Calculated properties

Calculations on AgCuAuTaTe₄ (P4̄2m, no. 111) with r2SCAN+rVV10 yield a net magnetic moment μ of 0.00 Bohr magnetons per atom. Calculations on CuBe₄AlO₆ (P6₃/mmc, no. 194) with r2SCAN+U yield an E_f of -2.82 eV atom⁻¹. With r2SCAN+U+rVV10, we obtain for CuAl₂Si₄O₁₂ (P1̄, no. 2) a volume per atom of 11.1 Å³ per atom. With DD-RSH-CAM with spin-orbit coupling, we obtain for CsTeO₂F (P2₁/c, no. 14) a calculated energy band gap of 7.02 eV. Calculations on NaSiB₆ (Cmce, no. 64) with r2SCAN+rVV10 yield a volume per atom of 9.3 Å³ per atom. Calculations on Ac₂AgS (Cmcm, no. 63) with r2SCAN+rVV10 yield a net magnetic moment μ of 0.00 Bohr magnetons per atom. Calculations on WHg7As7P6 (R3) with r2SCAN+rVV10 yield a calculated energy band gap of 0.15 eV. Calculations on Zn2Fe3RhO8 (R-3m) (gap: HSE06, wavelength: 589, thickness: 500) with r2SCAN+U with independent particles and HSE06's gap, where absorption reaches 1 per μm yield an optical absorption edge taken at α = 1 μm⁻¹ of 2.54 eV. Calculations on the (331) surface of AgAsO3 (F-43m) with DFT-r2SCAN yield a surface energy σ of 0.83 J/m^2. Calculations on zinc blende GeSi with r2SCAN+rVV10 yield a calculated density of 3.95 g cm⁻³, an E_compound − E_competing phases of 13 meV/atom and a cohesive energy of the solid of 4.43 eV atom⁻¹. Calculations on the (100) surface of InAlP2 (Pna21) with r2SCAN+rVV10 yield a surface energy σ of 0.90 J/m^2. Calculations on VO2F (Cmcm) with r2SCAN+rVV10 yield a calculated density of 3.65 g cm⁻³, an E_compound − E_competing phases of 39 meV/atom and a cohesive energy of the solid of 5.51 eV atom⁻¹. Calculations on BaCe2O4 (Pnma) with DFT-r2SCAN (remark: the magnetic order is undecided) yield a highest magnetic moment on any atom of 0.92 μ_B, a net magnetization of 0.19 T and an energy advantage of parallel spin alignment over the best alternative arrangement of 0.0 meV per magnetic atom. With HSE06+D3, we obtain for RbMo₂O₄F₅ (Imm2, no. 44) an E_f of -2.38 eV atom⁻¹. With r2SCAN+rVV10, we obtain for RbLa₂ThSb₂Te₂ (R3̄m, no. 166) a calculated density of 6.21 g cm⁻³, an E_compound − E_competing phases of 15 meV/atom, a cohesive energy of the solid of 4.80 eV atom⁻¹ and a density of states at the Fermi level of 0.25 per eV per atom. With DFT-r2SCAN, we obtain for RuNbO4 (I41md) a calculated density of 6.39 g cm⁻³, an E_compound − E_competing phases of 18 meV/atom, a cohesive energy of the solid of 6.13 eV atom⁻¹ and a density of states at the Fermi level of 0.11 per eV per atom.